Simulation summary

Formula & Symmetry & System & Theory & Remark & ΔE_sub [eV] \\
\hline
trigonal ScGe2SbTe5 & P3m1 & point defect In_{Ge} (site 2 of 2), 1 in 8 & rev-vdW-DF2 & - & -0.1 \\
rutile SnO2 & P42/mnm & point defect Al_{Sn}, 1 in 8 & DFT-r2SCAN & doubtful & -1.1 \\
tetragonal LiRbS & P4/nmm & point defect Sb_{S}, 1 in 8 & optB88-vdW & - & 4.0 \\
B2 ScAl & Pm-3m & Hf substituting for Sc, 1 in 16 & PET-MAD-S 1.6 (machine-learned potential) & - & 0.5 \\
Y2ScInN4 & R-3m & Sn substituting for Sc, 1 in 4 & MACE-MPA-0 (machine-learned potential) & - & 5.0 \\
Ge & - & point defect In_{Ge}, 1 in 32 & DFT-PBE & doubtful: it includes the strain energy of another functional's geometry & 0.7 \\
tetragonal SrF2 & I4/mmm & point defect Pb_{Sr}, under -2.25% of biaxial strain in the (001) plane, 1 in 8 & DFT-r2SCAN & doubtful: it includes the strain energy of another functional's geometry & 5.1 \\
monoclinic Al3Ga2InAs6 & Pm & point defect Zn_{Ga} (site 1 of 2), 1 in 4 & RPBE+D3 & doubtful: it includes the strain energy of another functional's geometry & 0.7 \\